We ran HSE06 on Ta on In's site in InAl7N8 [Cm] (an ordered alloy) and found that its d_min(Ta–N), q = +1 is 1.96 Å, its magnitude of the Ta displacement from its lattice site for defect charge +1 is 0.10 Å, its d_min(Ta–N), q = 0 is 1.94 Å and its magnitude of the Ta displacement from its lattice site for defect charge 0 is 0.21 Å. We ran r²SCAN on Ta on B's site in BN [F-43m] and found that its d_min(Ta–N), q = +2 is 1.85 Å, its magnitude of the Ta displacement from its lattice site for defect charge +2 is 0.03 Å, its d_min(Ta–N), q = +1 is 1.86 Å, its magnitude of the Ta displacement from its lattice site for defect charge +1 is 0.03 Å, its d_min(Ta–N), q = 0 is 1.90 Å and its magnitude of the Ta displacement from its lattice site for defect charge 0 is 0.03 Å.